Simulation summary

Calculations on CITa (space group No. 59) with r2SCAN+rVV10 yield a density of 7.77 g/cm³, an E$_{compound}$ − E$_{competing}$ phases of 238 meV per atom, a cohesive energy (E$_{coh}$) of 6.19 eV per atom and a DOS(E$_{F}$) of 0.01 per eV per atom.
With r2SCAN+rVV10, we obtain for BrGeN (space group No. 29) a density of 4.40 g/cm³, an E$_{compound}$ − E$_{competing}$ phases of 0 meV per atom and a cohesive energy (E$_{coh}$) of 3.86 eV per atom.
With PBE, we obtain for Fe$_{2}$P$_{2}$Th (space group No. 139) a density of 8.82 g/cm³, a cohesive energy (E$_{coh}$) of 5.62 eV per atom and a DOS(E$_{F}$) of 0.45 per eV per atom.
Calculations on LaPd$_{4}$Sb$_{12}$ (space group No. 204) with r2SCAN yield a density of 7.68 g/cm³, an E$_{compound}$ − E$_{competing}$ phases of 90 meV per atom, a cohesive energy (E$_{coh}$) of 3.33 eV per atom and a DOS(E$_{F}$) of 0.66 per eV per atom.
With r2SCAN, we obtain for Al$_{3}$NiSc$_{3}$Si$_{2}$ (space group No. 189) a density of 3.71 g/cm³, an E$_{compound}$ − E$_{competing}$ phases of -43 meV per atom, a cohesive energy (E$_{coh}$) of 4.86 eV per atom and a DOS(E$_{F}$) of 0.40 per eV per atom.
With r2SCAN+rVV10, we obtain for CsI$_{6}$RbSc$_{2}$ (space group No. 194) a density of 4.49 g/cm³, an E$_{compound}$ − E$_{competing}$ phases of 41 meV per atom and a cohesive energy (E$_{coh}$) of 3.34 eV per atom.
With r2SCAN+rVV10, we obtain for CaNaOs$_{4}$P$_{4}$ (space group No. 123) a density of 9.94 g/cm³, an E$_{compound}$ − E$_{competing}$ phases of 25 meV per atom, a cohesive energy (E$_{coh}$) of 5.75 eV per atom and a DOS(E$_{F}$) of 0.41 per eV per atom.
With r2SCAN+rVV10, we obtain for Si2O3(OH)2·2H2O (space group Fdd2) a density of 1.71 g/cm³, an E$_{compound}$ − E$_{competing}$ phases of 38 meV per atom and a cohesive energy (E$_{coh}$) of 4.73 eV per atom.
Calculations on AuSiU (space group No. 62) with PBE yield a density of 12.89 g/cm³, an E$_{compound}$ − E$_{competing}$ phases of 88 meV per atom, a cohesive energy (E$_{coh}$) of 4.89 eV per atom and a DOS(E$_{F}$) of 2.02 per eV per atom.
With r2SCAN+rVV10, we obtain for β-NaVO3 (space group Pnma) a density of 3.06 g/cm³, an E$_{compound}$ − E$_{competing}$ phases of 8 meV per atom and a cohesive energy (E$_{coh}$) of 5.43 eV per atom. Measurements on it find a density of 2.92 g/cm³ (β, metamunirite, calculated from unit cell, X-ray).
With r2SCAN, we obtain for Ag2ZnGaS4 (space group I-4) a density of 4.67 g/cm³, an E$_{compound}$ − E$_{competing}$ phases of 68 meV per atom, a cohesive energy (E$_{coh}$) of 3.25 eV per atom and a DOS(E$_{F}$) of 0.70 per eV per atom.
Calculations on HfNi$_{2}$Ti (space group No. 38) with r2SCAN yield a density of 9.62 g/cm³, an E$_{compound}$ − E$_{competing}$ phases of 29 meV per atom, a cohesive energy (E$_{coh}$) of 5.51 eV per atom and a DOS(E$_{F}$) of 0.58 per eV per atom.
With r2SCAN, we obtain for CCaMg (space group No. 129) a density of 2.71 g/cm³, an E$_{compound}$ − E$_{competing}$ phases of 394 meV per atom and a cohesive energy (E$_{coh}$) of 3.61 eV per atom.
Calculations on Cr$_{2}$F$_{7}$K (space group No. 74) with r2SCAN+U yield a density of 3.09 g/cm³ and an E$_{compound}$ − E$_{competing}$ phases of 62 meV per atom.
With r2SCAN, we obtain for Cr$_{5}$FeMn$_{2}$ (space group No. 123) a density of 6.81 g/cm³, an E$_{compound}$ − E$_{competing}$ phases of 23 meV per atom, a cohesive energy (E$_{coh}$) of 3.55 eV per atom and a DOS(E$_{F}$) of 0.30 per eV per atom.
With r2SCAN, we obtain for N$_{2}$S$_{4}$Sc$_{3}$Zr$_{3}$ (space group No. 187) a density of 5.00 g/cm³, an E$_{compound}$ − E$_{competing}$ phases of 58 meV per atom, a cohesive energy (E$_{coh}$) of 6.18 eV per atom and a DOS(E$_{F}$) of 0.33 per eV per atom.
With r2SCAN+rVV10, we obtain for monoclinic zirconium dioxide (space group No. 14) a density of 5.84 g/cm³, an E$_{compound}$ − E$_{competing}$ phases of -375 meV per atom and a cohesive energy (E$_{coh}$) of 7.69 eV per atom. Measurements on it find a density of 5850 kg/m³ (monoclinic baddeleyite, 298 K) and a cohesive energy of 7.63 eV per atom (monoclinic, atomization enthalpy at 298 K, thermochemical cycle).
With r2SCAN, we obtain for B20 manganese monosilicide (space group No. 198) a density of 5.83 g/cm³, an E$_{compound}$ − E$_{competing}$ phases of -16 meV per atom, a cohesive energy (E$_{coh}$) of 4.28 eV per atom and a DOS(E$_{F}$) of 0.25 per eV per atom. Experimentally, it has a density of 5.85 g/cm³ (X-ray).
With r2SCAN, we obtain for 2H-cuprous ferrite a density of 5.55 g/cm³, an E$_{compound}$ − E$_{competing}$ phases of 29 meV per atom and a cohesive energy (E$_{coh}$) of 4.78 eV per atom. When CuFeO2 (delafossite, R-3m) is measured, the density is 5.52 g/cm³ (calculated from cell of artificial material, X-ray density).
With r2SCAN+rVV10, we obtain for C$_{2}$NiRb$_{2}$ (space group No. 164) a density of 3.48 g/cm³ and a cohesive energy (E$_{coh}$) of 4.30 eV per atom.
Calculations on BiNaTe$_{2}$ (space group No. 166) with PBE yield a density of 6.01 g/cm³, an E$_{compound}$ − E$_{competing}$ phases of -45 meV per atom and a cohesive energy (E$_{coh}$) of 2.66 eV per atom.
With r2SCAN+rVV10, we obtain for Br$_{2}$H$_{4}$N (space group No. 129) a density of 2.74 g/cm³ and a cohesive energy (E$_{coh}$) of 2.94 eV per atom.
Calculations on IrSn$_{2}$ (space group No. 225) with PBE yield a density of 10.71 g/cm³, an E$_{compound}$ − E$_{competing}$ phases of -29 meV per atom, a cohesive energy (E$_{coh}$) of 4.83 eV per atom and a DOS(E$_{F}$) of 0.48 per eV per atom.
Calculations on IrOF4 (space group C2/c) with r2SCAN+rVV10 yield a density of 6.28 g/cm³, an E$_{compound}$ − E$_{competing}$ phases of 34 meV per atom and a cohesive energy (E$_{coh}$) of 3.75 eV per atom.